- Pd6CuAs (I4/mmm), (100) surface, 4.0 Å film: GGA-PBEsol (remark: doubtful) DOS near EF (about ±0.2 eV) 0.947 states/eV per atom
- Hf3ZrS4Te4 (Pm), atomically thin sheet, number of layers: 2: mBEEF DOS near EF (about ±0.2 eV) 0.105 states/eV per atom
- (111)-oriented Ti6Al2C surface (Fm-3m), 14.1 Å slab: r²SCAN DOS near EF (about ±0.2 eV) 0.811 states/eV per atom, spin polarization near the Fermi level -34.21 %, largest on-site spin moment 0.791 Bohr magnetons
- (11-20)-oriented AuAg4In surface (P3m1), 8.9 Å slab: DFT-LDA (remark: doubtful) DOS near EF (about ±0.2 eV) 0.358 states/eV per atom